At the HSE12s level, the V_Ge^{0} defect (next to 6 Ge, 2 Nb, 3 Si and 3 Ti) in monoclinic TiSiNbGe3 in No. 5 (36-atom host supercell) shows a density of states within about 0.4 eV of the Fermi level of 0.281 states/eV per atom.
At the r2SCAN meta-GGA level, ZrIrGa5 in P4/mmm shows a density of states within about 0.4 eV of the Fermi level of 0.344 states/eV per atom.
At the r2SCAN meta-GGA level, the Au_Pt defect (next to 5 Al and 7 Pt) in orthorhombic Pt5Al3 in No. 55 (1 out of 20) shows a density of states within about 0.4 eV of the Fermi level of 0.296 states/eV per atom.
At the r2SCAN meta-GGA level, the Ag_Mn^{0} defect in triclinic AgMnInTe3 in No. 1 (36-atom host supercell) shows a mean outward shift of the defect site's first shell of neighbours of 0.038 Å and a largest shift of a host atom of 0.065 Å.